## Pb<sub>2</sub>HfSnO<sub>6</sub> (No. 146)
MACE-MPA-0 (machine-learned potential) results
remark: doubtful: it relaxed to a cell whose proportions differ from the given one's by over 8%
elastic stiffness constant C<sub>44</sub>: 1.88 GPa
isotropic Poisson ratio (VRH): 0.319
longitudinal wave velocity of the polycrystalline aggregate: 2.660 km s⁻¹
transverse elastic wave velocity in the polycrystal: 1.370 km s⁻¹
θ<sub>D</sub> from elastic constants: 170.1 K

## magnesium scandium selenide (No. 121)
MACE-MPA-0+D3(BJ) (machine-learned potential) results
elastic stiffness constant C<sub>44</sub>: 15.34 GPa
isotropic Poisson ratio (VRH): 0.340